First-principles data

Crystal  Space group  System  Method  Remark  Result  expt.
Ti4PtZn  C2/m, monoclinic  -  SevenNet-0 (machine-learned potential)  -  K0 133 GPa  -
Fe3Co3Pt2  Pmmm, orthorhombic  -  optB88-vdW  -  density of states N(E) averaged over approximately EF ± 0.2 eV 0.984 states/eV per atom; spin polarisation near the Fermi level -59.83 %; maximum site-projected spin moment 2.809 μB  -
InGa2Al3N6  Cm, monoclinic  +1.2% (010) biaxial strain  HSE06@PBE  -  calculated VBM–CBM gap 2.95 eV  -
double perovskite Sr2NiMoO6  I4/m, tetragonal  +1% [100] uniaxial strain  DFT (PBEsol)  doubtful  direction-averaged hole mass mh (harmonic mean) 0.665 mₑ  -
Mg3CrO4F  I4/mcm  -  r2SCAN meta-GGA  -  maximum site-projected spin moment 2.680 μB  -
MoSSe  -  2D form  revPBE  doubtful  electron affinity (EA) 3.70 eV  -
BaSr2Sn3O9  P4/mmm, tetragonal  -  DFT (PBE)  -  formation energy per atom -2.17 eV/atom  -
CuAlTe2  P3m1, trigonal  -  DFT-LDA  without LO-TO splitting  highest-frequency Γ mode without LO–TO splitting 371 cm⁻¹  -
MnFeO3  R3c, rhombohedral  P = 6 GPa  DFT (PBEsol)  doubtful  density of states N(E) averaged over approximately EF ± 0.2 eV 0.264 states/eV per atom; spin polarisation near the Fermi level -95.80 %  -
SnWO5  I4mm, tetragonal  -  PW91  -  mean atomic volume 19.4 Å^3/atom  -
KFe2Al9  P6/mmm, hexagonal  -  DFT (PBE)  -  mean atomic volume 18.2 Å^3/atom  -
BaCaVO4  I4mm  -  DFT (PBEsol)  -  calculated VBM–CBM gap 0.00 eV  -
cubic WO3  -  -  r2SCAN meta-GGA  -  calculated VBM–CBM gap 0.92 eV  WO3 (P21/c): band gap = 2.75 eV (crystalline)
Na3BiSe3  P2_13, cubic  -  PET-OMAD-S (machine-learned potential)  without LO-TO splitting  highest-frequency Γ mode without LO–TO splitting 186 cm⁻¹  -
Mo6PbSe4S4  P-1, triclinic  +1% biaxial strain in (001), no Poisson relaxation  WC  doubtful: the average over energy may be far from the value at the Fermi level itself, and can even change the other way  density of states N(E) averaged over approximately EF ± 0.4 eV 0.452 states/eV per atom  -
CoRu3Si8  Pm-3m, cubic  -  WC  -  density of states N(E) averaged over approximately EF ± 0.4 eV 0.512 states/eV per atom  -
InAlO3  R-3c, rhombohedral  -  AM05  -  average electron effective mass 0.29 mₑ  -
Pb2ZrTiO6  I4mm, tetragonal  +2.4% [001] uniaxial strain, lateral dimensions fixed  DFT (PBE)  -  strain energy 0.891 meV/atom; uniaxial stress (+ tensile, − compressive) 0.768 GPa  -
Zn2PCl  P3m1, trigonal  +3% (0001) biaxial strain  PBE+D3  -  strain energy 15.26 meV/atom; mean in-plane stress (negative in compression) 3.568 GPa  -
YbZnS2  R-3m, rhombohedral  -  DFT (PBE)  -  mean atomic volume 19.4 Å^3/atom  -
AgIn2  P-3m1, trigonal  -  DFT (PBEsol)  -  mass per unit volume 8.562 g/cm3; mean nearest-neighbour distance 2.872 Å; a-axis lattice constant 3.359 Å; unit cell dimension c 6.699 Å; ⟨dNN⟩ (Ag site, 6-fold coordination) 2.872 Å  -
InGaPAs  R3m  -1% biaxial strain in the (0001) plane  PET-OMat-S (machine-learned potential)  -  strain energy 2.080 meV/atom; mean in-plane stress (negative in compression) -1.350 GPa  -
ScV2N2Cl  P-6m2  -  DFT (PBE)  -  mean atomic volume 12.5 Å^3/atom  -
PbI2  -  2D form, both in-plane lattice constants changed by +2%  DFT (PBEsol)  -  valence band maximum below the vacuum level 6.42 eV  -